DFT results

tetragonal NaCa (P4/mmm, No. 123) (using the SrCa cell parameters) was studied in r2SCAN, where its DOS near E_F (about ±0.2 eV) equals 0.806 states/eV per atom.
Within rev-vdW-DF2, orthorhombic WNbO4 (Cmmm, No. 65) (+4.5% biaxial strain parallel to (001), zero out-of-plane strain) is found to have a DOS near E_F (about ±0.2 eV) of 0.544 states/eV per atom, a total energy per atom referenced to zero strain of 84.61 meV per atom and an average in-plane normal stress (+ tensile, − compressive) of 23.51 GPa.
trigonal ScGe2InTe5 (P3m1, No. 156) was studied in rSCAN, where its DOS near E_F (about ±0.2 eV) equals 0.375 states/eV per atom.
tetragonal Mn6AgNi (P4/mmm, No. 123) was studied in PBEsol (remark: doubtful), where its DOS near E_F (about ±0.2 eV) equals 1.170 states/eV per atom, its spin polarization around the Fermi energy equals 16.94 % and its maximum local spin moment equals 1.700 μB.